First-principles data

Task: estimate the r²SCAN result for O-doped Ir Σ5 (310)[001] symmetric tilt grain boundary (fcc) (one impurity atom per 0.94 nm²) (remark: not checked against measurements).
Answer: ΔE_seg,FS from substitutional bulk Ir, minimum-energy site on either fracture surface, negative if bound -4.26 eV